CaO$_2$Sr [P4/mmm] by HSE → calculated smallest direct gap 4.937 eV